Within r²SCAN+rVV10, one HCl molecule in SiO2 glass (guest stationary in the most stable position of one cell, its centre 3.21 Å from the nearest atom of the empty glass, nearest guest–host pair H–O at 2.01 Å) (remark: a learned potential made the glass) is found to have a largest harmonic wavenumber of the guest species with the host immobilized of 2760 cm⁻¹, a 2nd highest harmonic normal-mode frequency of the gas species with the glass network fixed of 410 cm⁻¹, a 3rd highest harmonic normal-mode frequency of the gas species with the glass network fixed of 330 cm⁻¹, a 4th highest harmonic vibrational wavenumber of the guest in the rigid glass of 90 cm⁻¹, a 5th highest harmonic vibrational wavenumber of the guest in the rigid glass of 80 cm⁻¹ and a 6th highest harmonic vibrational wavenumber of the guest in the rigid glass of 50 cm⁻¹. the SiH2(OH)-Si(SiH3)3 + CH3CO3H reaction (aqueous Si-Si oxidation, cluster model of Si) (with 3 extra water molecules treated explicitly, 1 mol L⁻¹ etchant, oxidation via a multistep mechanism) was studied in ωB97M-V/SMD//B3LYP-D4 (remark: this method missed its lab check; in ωB97M-V/SMD it lies below a neighboring minimum, so is no barrier from that side), where its Gibbs energy of activation for TS1 measured from the separated reactants (Si-O formation and H transfer, 25 °C) equals 64.9 kJ mol⁻¹.